Formula & Symmetry & Theory & Remark & Result \\
\hline
triclinic Mg$_5$CdS$_2$Se$_2$Te$_2$ & P1, #1 & DFT (PBEsol) & - & direction-averaged hole mass m$_h$ (harmonic mean) 0.689 m0; Voigt–Reuss–Hill shear modulus 14.74 GPa; Young's modulus (Voigt–Reuss–Hill average) 39.99 GPa; Poisson's ratio (Voigt–Reuss–Hill average) 0.357; isotropic aggregate V$_P$ 4.285 km s⁻¹ \\
tetragonal Ga$_4$PAsSb$_2$ & I$\bar{4}$, #82 & DFT (PBEsol) & - & direction-averaged hole mass m$_h$ (harmonic mean) 0.079 m0; Voigt–Reuss–Hill shear modulus 38.58 GPa; Young's modulus (Voigt–Reuss–Hill average) 96.07 GPa; elastic modulus C$_{11}$ 99.38 GPa; elastic modulus C$_{12}$ 44.27 GPa \\
monoclinic SrTiNb$_2$O$_8$ & C2/m, #12 & DFT (PBEsol) & doubtful & direction-averaged hole mass m$_h$ (harmonic mean) 1.857 m0 \\
AgMnInSe3 & P1, no. 1 & DFT (PBEsol) & doubtful: the gap is so narrow that the bands may be inverted & direction-averaged hole mass m$_h$ (harmonic mean) 1.134 m0 \\
cubic BaSrAuBi & F$\bar{4}$3m, #216 & DFT (r2SCAN) & - & direction-averaged hole mass m$_h$ (harmonic mean) 0.210 m0; Voigt–Reuss–Hill shear modulus 17.18 GPa; Young's modulus (Voigt–Reuss–Hill average) 44.37 GPa; elastic modulus C$_{11}$ 72.81 GPa; elastic modulus C$_{12}$ 16.67 GPa \\
monoclinic In$_2$BiSbSe$_4$Te$_2$ & Cm, #8 & r2SCAN+D3(BJ) & - & direction-averaged hole mass m$_h$ (harmonic mean) 0.428 m0; highest zone-center phonon frequency of the computed cell 188.9 1/cm; ΔE$_{mix}$ vs. P3m1 InSbSe$_2$Te and P3m1 InBiSe$_2$Te -0.105 meV per atom \\
monoclinic MgIn$_2$Se$_2$Te$_2$ & C2, #5 & DFT (PBEsol) & - & direction-averaged hole mass m$_h$ (harmonic mean) 0.223 m0; Voigt–Reuss–Hill shear modulus 13.77 GPa; Young's modulus (Voigt–Reuss–Hill average) 35.31 GPa; Poisson's ratio (Voigt–Reuss–Hill average) 0.282; isotropic aggregate V$_P$ 2.996 km s⁻¹; polycrystalline shear wave velocity 1.651 km s⁻¹ \\
K2PbHfTe4 & P2/m & DFT (r2SCAN) & - & direction-averaged hole mass m$_h$ (harmonic mean) 0.378 m0 \\
tetragonal CaMgBiH & P4/nmm, #129 & DFT (r2SCAN) & - & direction-averaged hole mass m$_h$ (harmonic mean) 0.244 m0 \\
rhombohedral Be$_3$HgS$_3$Se & R3m, #160 & DFT (r2SCAN) & - & direction-averaged hole mass m$_h$ (harmonic mean) 0.423 m0 \\
tetragonal Mg$_2$SnGeP$_4$ & I$\bar{4}$, #82 & DFT (PBEsol) & - & direction-averaged hole mass m$_h$ (harmonic mean) 0.291 m0; Voigt–Reuss–Hill shear modulus 27.98 GPa; Young's modulus (Voigt–Reuss–Hill average) 73.31 GPa; elastic modulus C$_{11}$ 92.86 GPa; elastic modulus C$_{12}$ 49.60 GPa; elastic modulus C$_{13}$ 53.66 GPa \\
Y3BiSe4F4 & P3m1 & r2SCAN+D3(BJ) & - & direction-averaged hole mass m$_h$ (harmonic mean) 0.670 m0; highest zone-center phonon frequency of the computed cell 370.6 1/cm; ΔE$_{mix}$ vs. P3m1 BiSeF and P3m1 YSeF -6.877 meV per atom \\
hexagonal BaCdOS & P6$_3$mc, #186 & DFT (PBEsol) & doubtful: two programs disagree under PBEsol & direction-averaged hole mass m$_h$ (harmonic mean) 2.784 m0 \\
MgAg2GeS4 & I-4 & PBEsol+D3(BJ) & - & direction-averaged hole mass m$_h$ (harmonic mean) 0.559 m0 \\
Ba2NiPdO6 & P3m1 & PBEsol+U & - & direction-averaged hole mass m$_h$ (harmonic mean) 2.071 m0; Voigt–Reuss–Hill shear modulus 21.92 GPa; Young's modulus (Voigt–Reuss–Hill average) 59.64 GPa; highest zone-center phonon frequency of the computed cell 617.0 1/cm; ΔE$_{mix}$ vs. P63mc BaNiO$_3$ and P63mc BaPdO$_3$ 5.726 meV per atom; Poisson's ratio (Voigt–Reuss–Hill average) 0.361 \\
rhombohedral La$_2$LuAlO$_6$ & R$\bar{3}$, #148 & DFT (r2SCAN) & doubtful & direction-averaged hole mass m$_h$ (harmonic mean) 1.513 m0 \\